DFT results

Al$_3$Co (Pm-3m); DFT-PBE; volume 14 A^3/atom
Ru$_2$CoNiSi$_8$ (P2/m); DFT (LDA); volume 14 A^3/atom
TlInNP (R3m), at 1.5 GPa; DFT-PBEsol; volume 20 A^3/atom
HfSiGe$_2$ (Pm); DFT-PBE; volume 21 A^3/atom
ordered ScIn$_{0.5}$Ga$_{0.5}$O$_3$ (P-3m1); DFT (LDA); volume 12 A^3/atom
cubic Mn$_3$Ga (Fm-3m), +0.5% biaxial strain in the (001) plane; SevenNet-l3i5 (machine-learned potential) (remark: not the ground state); volume 12 A^3/atom
In2AlAs3 (Imm2); DFT-PBEsol; volume 26 A^3/atom
ordered Ba$_{0.5}$Sr$_{0.5}$TiO$_3$ (Fm-3m), +0.5% biaxial strain in the (001) plane; DFT-PBEsol; volume 12 A^3/atom